Calculated properties

With r²SCAN+rVV10, we obtain for a surface O atom (bonded to 5 Al; 2.2 Å below the adsorbate-free surface's top heavy atom; one of 3 alike) beside reacted Cl2 (split into Cl (on O) and Cl (on Al)) on bare (0001) surface of α-Al2O3 (adsorbate coverage of 0.73 per nm²) (remark: other products may be lower) a minimum O–Al bond length of 1.87 Å and a d_max(O–Al) of 2.16 Å.